{"compound": "Ni2Al3", "space_group": "P-3m1", "system": "dissolved Mo, rich limits set by the pure elements or spontaneous vacancies, ignoring other compounds", "method": "RPBE on r2SCAN geometries", "remark": "the same calculation in r2SCAN missed its lab check; this route is in doubt", "equilibrium activation energy Q for diffusion via Ni vacancies in the Ni-rich limit, measured from its lowest-energy site [eV]": 5.07, "Q (V_Al mechanism, equilibrium, Ni-rich, from the most stable site) [eV]": 2.59, "Q (V_Ni mechanism, equilibrium, Al-rich, from the most stable site) [eV]": 1.89, "equilibrium activation energy Q for diffusion via Al vacancies in the Al-rich limit, measured from its lowest-energy site [eV]": 4.37}
{"compound": "orthorhombic dinickel silicide", "space_group": "#62", "system": "titanium impurity atoms dissolved, rich limits set by the pure elements or spontaneous vacancies, ignoring other compounds", "method": "RPBE on r2SCAN geometries", "remark": "the same calculation in r2SCAN missed its lab check", "equilibrium activation energy Q for diffusion via Ni vacancies in the Ni-rich limit, measured from its lowest-energy site [eV]": 3.63, "Q (V_Ni mechanism, equilibrium, Si-rich, from the most stable site) [eV]": 1.65}